* Ge4Si9C [Cm], neutral Ge vacancy (next to 1 Ge and 3 Si), 28-atom cell: PBEsol (remark: doubtful: a label or description may not fit the structure that was computed) mean outward relaxation of the nearest neighbours around the defect -0.545 Å
* Mg$_{4}$Au$_{3}$Ga [P4/mmm], (110) surface, 4.6 Å thick layer: HSE06 (remark: doubtful: it includes the strain energy of another functional's geometry) surface energy σ 0.81 J/m2
* Ti4NbCN4 [I4/mmm], neutral Ti vacancy (next to 6 N), 50-atom cell: HSE06 N(E) within ~0.4 eV of E$_{F}$ 0.282 states/eV per atom
* LaNiRuGe$_{2}$ [I-4m2]: LDA (remark: doubtful: it includes the strain energy of another functional's geometry) formation enthalpy -0.65 eV/atom
* hexagonal perovskite Ba$_{5}$Nb$_{4}$O$_{15}$, Ca$_{Nb}$ center (3-fold site), substituted fraction x = 1/4: PBEsol ΔE$_{sub}$ 7.26 eV
* Pd$_{4}$Ge [Cmmm]: r2SCAN formation enthalpy -0.34 eV/atom
* Ti$_{2}$NbAl$_{3}$ [Cmmm], neutral V$_{Ti}$ center, 36 atoms/cell: r2SCAN mean outward relaxation of the nearest neighbours around the defect -0.019 Å, maximum host-atom displacement 0.081 Å
* Sr$_{3}$CaZr$_{4}$O$_{12}$ [Pm]: PBEsol electron band mass 0.71 mₑ
* Ni$_{2}$CuAl$_{4}$ [R-3m], (11-20) surface, 10.1 Å thick layer: HSE06 WF 4.69 eV
* K$_{3}$RbCl$_{8}$F$_{4}$ [I4/mmm]: LDA (remark: doubtful) direction-averaged hole mass m$_{h}$ (harmonic mean) 2.423 mₑ
* Co3Ni [Pm-3m], (111) surface, 8.0 Å film: rev-vdW-DF2 magnetic moment 1.39 μ_B/atom
* Ga$_{2}$Al$_{3}$P$_{5}$ [I-4m2]: r²SCAN+rVV10 calculated largest eigenvalue gap in the neighborhood of the Fermi level 1.837 eV, calculated E$_{gap}$ (HOMO-LUMO) 1.837 eV